amorphous C89Si6N5 at 3.321 g/cm³; r2SCAN+rVV10 (remark: a learned potential made the glass); Young's modulus 714 GPa; mean coordination 3.85; mean bond length 1.576 Å; formation energy 0.565 eV/atom; pressure 12 GPa
glassy silicon potassium oxide (Si0.8K0.2O1.7); r2SCAN+rVV10 (remark: a learned potential made the glass); density 2.300 g/cm³; Young's modulus 56.1 GPa; mean coordination of the cations 4.63; mean bond length 2.021 Å; formation energy -2.91 eV/atom
glassy silicon lanthanum zirconium oxide (La/(Si+La+Zr) = 0.39, Zr/(Si+La+Zr) = 0.11); r2SCAN with HSE06's shift (remark: a learned potential made the glass); calculated Tauc gap 5.99 eV; refractive index at 633 nm 1.806
amorphous Ga52Ge28W20 oxide; r2SCAN with HSE06's shift (remark: a learned potential made the glass); calculated Tauc gap 4.27 eV; refractive index at 633 nm 1.796
glassy Si3Te5Se2; r2SCAN with HSE06's shift (remark: a learned potential made the glass; this method failed a lab check: Tauc gap, between like materials); calculated Tauc gap 1.30 eV
glassy tantalum bismuth tellurium oxide (Bi/(Ta+Bi+Te) = 0.35, Te/(Ta+Bi+Te) = 0.15); r2SCAN with HSE06's shift (remark: a learned potential made the glass); calculated Tauc gap 3.94 eV; refractive index at 633 nm 2.201
glassy BYAlON (21.2 at.% B, 13.5 at.% Y, 7.6 at.% Al, 46.2 at.% O and 11.5 at.% N); r2SCAN+rVV10 (remark: a learned potential made the glass); density 3.562 g/cm³; Young's modulus 91.9 GPa; mean coordination of the cations 4.43; mean bond length 1.933 Å; formation energy -2.75 eV/atom
glassy AlSiYBON (20.6 at.% Al, 11.5 at.% Si, 4.9 at.% Y, 4.1 at.% B, 41.1 at.% O and 17.6 at.% N); r2SCAN meta-GGA (remark: a learned potential made the glass); static dielectric constant 8.47